{"compound": "triclinic RbCuSb2Cl8", "space_group": "P-1", "system": "121Sb Mössbauer spectrum", "method": "r2SCAN+rVV10", "Sb isomer shift relative to InSb [mm/s]": -7.17, "Mössbauer quadrupole coupling of antimony [mm/s]": 8.95, "electric field gradient Vzz at Sb [×10²¹ V/m²]": -20.4, "Sb-site field-gradient asymmetry parameter": 0.38}
{"compound": "cubic CoInSb", "space_group": "F-43m", "system": "121Sb Mössbauer spectrum", "method": "DFT-r2SCAN", "Sb isomer shift relative to InSb [mm/s]": 0.84, "Mössbauer quadrupole coupling of antimony [mm/s]": 0.26, "electric field gradient Vzz at Sb [×10²¹ V/m²]": -0.59, "Sb-site field-gradient asymmetry parameter": 0.00}
{"compound": "orthorhombic Nb12Al3Sb", "space_group": "Pmmm", "system": "121Sb Mössbauer spectrum", "method": "DFT-r2SCAN", "Sb isomer shift relative to InSb [mm/s]": 3.10, "Mössbauer quadrupole coupling of antimony [mm/s]": -0.96, "electric field gradient Vzz at Sb [×10²¹ V/m²]": 2.19, "Sb-site field-gradient asymmetry parameter": 0.07}
{"compound": "triclinic Pd13Sb2", "space_group": "P-1", "system": "121Sb Mössbauer spectrum", "method": "DFT-r2SCAN", "Sb isomer shift relative to InSb [mm/s]": 1.41, "Mössbauer quadrupole coupling of antimony [mm/s]": 2.29, "electric field gradient Vzz at Sb [×10²¹ V/m²]": -5.21, "Sb-site field-gradient asymmetry parameter": 0.92}
{"compound": "monoclinic CuSbTe", "space_group": "C2/m", "system": "121Sb Mössbauer spectrum", "method": "r2SCAN+rVV10", "Sb isomer shift relative to InSb [mm/s]": -2.80, "Mössbauer quadrupole coupling of antimony [mm/s]": 8.51, "electric field gradient Vzz at Sb [×10²¹ V/m²]": 19.4, "Sb-site field-gradient asymmetry parameter": 0.97}
{"compound": "trigonal LaMg2Sb2", "space_group": "P-3m1", "system": "121Sb Mössbauer spectrum", "method": "r2SCAN+rVV10", "Sb isomer shift relative to InSb [mm/s]": 1.62, "Mössbauer quadrupole coupling of antimony [mm/s]": 0.41, "electric field gradient Vzz at Sb [×10²¹ V/m²]": -0.95, "Sb-site field-gradient asymmetry parameter": 0.00}
{"compound": "tetragonal Sr2Cu4SbAs3", "space_group": "P-4m2", "system": "121Sb Mössbauer spectrum", "method": "DFT-r2SCAN", "Sb isomer shift relative to InSb [mm/s]": -0.82, "Mössbauer quadrupole coupling of antimony [mm/s]": 12.69, "electric field gradient Vzz at Sb [×10²¹ V/m²]": -28.9, "Sb-site field-gradient asymmetry parameter": 0.00}
{"compound": "triclinic Pd2Sn8Sb", "space_group": "P1", "system": "121Sb Mössbauer spectrum", "method": "DFT-r2SCAN", "Sb isomer shift relative to InSb [mm/s]": -2.40, "Mössbauer quadrupole coupling of antimony [mm/s]": -3.77, "electric field gradient Vzz at Sb [×10²¹ V/m²]": 8.59, "Sb-site field-gradient asymmetry parameter": 0.74}
{"compound": "hexagonal Zr5Sb3S", "space_group": "P63/mcm", "system": "121Sb Mössbauer spectrum", "method": "DFT-r2SCAN", "Sb isomer shift relative to InSb [mm/s]": 1.82, "Mössbauer quadrupole coupling of antimony [mm/s]": -6.51, "electric field gradient Vzz at Sb [×10²¹ V/m²]": 14.9, "Sb-site field-gradient asymmetry parameter": 0.22}
{"compound": "orthorhombic Ca6Ag5Sb", "space_group": "Immm", "system": "121Sb Mössbauer spectrum", "method": "DFT-r2SCAN", "Sb isomer shift relative to InSb [mm/s]": 0.96, "Mössbauer quadrupole coupling of antimony [mm/s]": 0.62, "electric field gradient Vzz at Sb [×10²¹ V/m²]": -1.42, "Sb-site field-gradient asymmetry parameter": 0.89}
{"compound": "cubic Mg4Ir7Sb6", "space_group": "Im-3m", "system": "121Sb Mössbauer spectrum", "method": "DFT-r2SCAN", "Sb isomer shift relative to InSb [mm/s]": 2.43, "Mössbauer quadrupole coupling of antimony [mm/s]": 0.96, "electric field gradient Vzz at Sb [×10²¹ V/m²]": -2.20, "Sb-site field-gradient asymmetry parameter": 0.00}
{"compound": "Rh2SiSb", "space_group": "Pmn21", "system": "121Sb Mössbauer spectrum", "method": "DFT-r2SCAN", "Sb isomer shift relative to InSb [mm/s]": 1.42, "Mössbauer quadrupole coupling of antimony [mm/s]": 6.17, "electric field gradient Vzz at Sb [×10²¹ V/m²]": -14.1, "Sb-site field-gradient asymmetry parameter": 0.41}
{"compound": "triclinic Bi3W2SbO12", "space_group": "P1", "system": "121Sb Mössbauer spectrum", "method": "DFT-r2SCAN", "Sb isomer shift relative to InSb [mm/s]": -6.35, "Mössbauer quadrupole coupling of antimony [mm/s]": 15.31, "electric field gradient Vzz at Sb [×10²¹ V/m²]": -34.9, "Sb-site field-gradient asymmetry parameter": 0.27}
{"compound": "Li2MnSbSe4", "space_group": "P2/m", "system": "121Sb Mössbauer spectrum", "method": "DFT-r2SCAN", "Sb isomer shift relative to InSb [mm/s]": -6.25, "Mössbauer quadrupole coupling of antimony [mm/s]": -0.97, "electric field gradient Vzz at Sb [×10²¹ V/m²]": 2.21, "Sb-site field-gradient asymmetry parameter": 0.27}
{"compound": "orthorhombic Li5SbS4Cl2", "space_group": "Amm2", "system": "121Sb Mössbauer spectrum", "method": "DFT-r2SCAN", "Sb isomer shift relative to InSb [mm/s]": 2.58, "Mössbauer quadrupole coupling of antimony [mm/s]": 0.29, "electric field gradient Vzz at Sb [×10²¹ V/m²]": -0.67, "Sb-site field-gradient asymmetry parameter": 0.94}
{"compound": "orthorhombic InSbS3", "space_group": "Pnma", "system": "121Sb Mössbauer spectrum", "method": "r2SCAN+rVV10", "Sb isomer shift relative to InSb [mm/s]": -5.91, "Mössbauer quadrupole coupling of antimony [mm/s]": 9.10, "electric field gradient Vzz at Sb [×10²¹ V/m²]": -20.7, "Sb-site field-gradient asymmetry parameter": 0.19}
{"compound": "tetragonal Zr2RuPdSb2", "space_group": "I-42d", "system": "121Sb Mössbauer spectrum", "method": "DFT-r2SCAN", "Sb isomer shift relative to InSb [mm/s]": 2.40, "Mössbauer quadrupole coupling of antimony [mm/s]": 2.39, "electric field gradient Vzz at Sb [×10²¹ V/m²]": -5.46, "Sb-site field-gradient asymmetry parameter": 0.80}
{"compound": "Rb3YSb2O6", "space_group": "P-3m1", "system": "121Sb Mössbauer spectrum", "method": "DFT-r2SCAN", "Sb isomer shift relative to InSb [mm/s]": 0.64, "Mössbauer quadrupole coupling of antimony [mm/s]": 13.29, "electric field gradient Vzz at Sb [×10²¹ V/m²]": -30.3, "Sb-site field-gradient asymmetry parameter": 0.00}
{"compound": "Au14GaSb", "space_group": "Amm2", "system": "121Sb Mössbauer spectrum", "method": "DFT-r2SCAN", "Sb isomer shift relative to InSb [mm/s]": -3.45, "Mössbauer quadrupole coupling of antimony [mm/s]": 3.10, "electric field gradient Vzz at Sb [×10²¹ V/m²]": -7.07, "Sb-site field-gradient asymmetry parameter": 0.97}
{"compound": "Ag3SnSb", "space_group": "P21/m", "system": "121Sb Mössbauer spectrum", "method": "DFT-r2SCAN", "Sb isomer shift relative to InSb [mm/s]": -2.41, "Mössbauer quadrupole coupling of antimony [mm/s]": -2.96, "electric field gradient Vzz at Sb [×10²¹ V/m²]": 6.75, "Sb-site field-gradient asymmetry parameter": 0.63}
{"compound": "tetragonal BaSbSe2F", "space_group": "P4/nmm", "system": "121Sb Mössbauer spectrum", "method": "r2SCAN+rVV10", "Sb isomer shift relative to InSb [mm/s]": -5.85, "Mössbauer quadrupole coupling of antimony [mm/s]": 8.83, "electric field gradient Vzz at Sb [×10²¹ V/m²]": -20.1, "Sb-site field-gradient asymmetry parameter": 0.00}
{"compound": "rhombohedral Na2SrAg2Sb2", "space_group": "R-3m", "system": "121Sb Mössbauer spectrum", "method": "r2SCAN+rVV10", "Sb isomer shift relative to InSb [mm/s]": 1.57, "Mössbauer quadrupole coupling of antimony [mm/s]": 3.88, "electric field gradient Vzz at Sb [×10²¹ V/m²]": -8.84, "Sb-site field-gradient asymmetry parameter": 0.00}
{"compound": "tetragonal La5Au2Sb", "space_group": "I4/mcm", "system": "121Sb Mössbauer spectrum", "method": "DFT-r2SCAN", "Sb isomer shift relative to InSb [mm/s]": 1.40, "Mössbauer quadrupole coupling of antimony [mm/s]": 2.52, "electric field gradient Vzz at Sb [×10²¹ V/m²]": -5.75, "Sb-site field-gradient asymmetry parameter": 0.00}
{"compound": "orthorhombic La3SbN2", "space_group": "Pmmn", "system": "121Sb Mössbauer spectrum", "method": "DFT-r2SCAN", "Sb isomer shift relative to InSb [mm/s]": 1.19, "Mössbauer quadrupole coupling of antimony [mm/s]": 2.08, "electric field gradient Vzz at Sb [×10²¹ V/m²]": -4.75, "Sb-site field-gradient asymmetry parameter": 0.45}
{"compound": "orthorhombic AgAu6Sb", "space_group": "Fmmm", "system": "121Sb Mössbauer spectrum", "method": "DFT-r2SCAN", "Sb isomer shift relative to InSb [mm/s]": -3.40, "Mössbauer quadrupole coupling of antimony [mm/s]": 3.44, "electric field gradient Vzz at Sb [×10²¹ V/m²]": -7.84, "Sb-site field-gradient asymmetry parameter": 0.39}
{"compound": "K2Ga2Sb2O7", "space_group": "P-3m1", "system": "121Sb Mössbauer spectrum", "method": "DFT-r2SCAN", "Sb isomer shift relative to InSb [mm/s]": -1.00, "Mössbauer quadrupole coupling of antimony [mm/s]": 14.97, "electric field gradient Vzz at Sb [×10²¹ V/m²]": -34.1, "Sb-site field-gradient asymmetry parameter": 0.00}
{"compound": "monoclinic Ba3Zn2Bi2Sb2", "space_group": "C2/m", "system": "121Sb Mössbauer spectrum", "method": "r2SCAN+rVV10", "Sb isomer shift relative to InSb [mm/s]": 0.33, "Mössbauer quadrupole coupling of antimony [mm/s]": -16.14, "electric field gradient Vzz at Sb [×10²¹ V/m²]": 36.8, "Sb-site field-gradient asymmetry parameter": 0.63}
{"compound": "monoclinic Pd2Pt8Sb", "space_group": "C2/m", "system": "121Sb Mössbauer spectrum", "method": "DFT-r2SCAN", "Sb isomer shift relative to InSb [mm/s]": 2.41, "Mössbauer quadrupole coupling of antimony [mm/s]": -1.41, "electric field gradient Vzz at Sb [×10²¹ V/m²]": 3.21, "Sb-site field-gradient asymmetry parameter": 0.82}
{"compound": "orthorhombic K2AgSbS4", "space_group": "Pnn2", "system": "121Sb Mössbauer spectrum", "method": "r2SCAN+rVV10", "Sb isomer shift relative to InSb [mm/s]": 2.36, "Mössbauer quadrupole coupling of antimony [mm/s]": -0.86, "electric field gradient Vzz at Sb [×10²¹ V/m²]": 1.97, "Sb-site field-gradient asymmetry parameter": 0.65}
{"compound": "Sr2InSbO6", "space_group": "Fm-3m", "system": "121Sb Mössbauer spectrum", "method": "DFT-r2SCAN", "Sb isomer shift relative to InSb [mm/s]": 8.90, "Mössbauer quadrupole coupling of antimony [mm/s]": 0.00}
{"compound": "monoclinic Pd3Au2Sb2", "space_group": "C2/m", "system": "121Sb Mössbauer spectrum", "method": "DFT-r2SCAN", "Sb isomer shift relative to InSb [mm/s]": -1.11, "Mössbauer quadrupole coupling of antimony [mm/s]": 2.14, "electric field gradient Vzz at Sb [×10²¹ V/m²]": -4.89, "Sb-site field-gradient asymmetry parameter": 0.35}
{"compound": "tetragonal Sc5In2Sb", "space_group": "I4/mcm", "system": "121Sb Mössbauer spectrum", "method": "DFT-r2SCAN", "Sb isomer shift relative to InSb [mm/s]": 1.74, "Mössbauer quadrupole coupling of antimony [mm/s]": 0.55, "electric field gradient Vzz at Sb [×10²¹ V/m²]": -1.26, "Sb-site field-gradient asymmetry parameter": 0.00}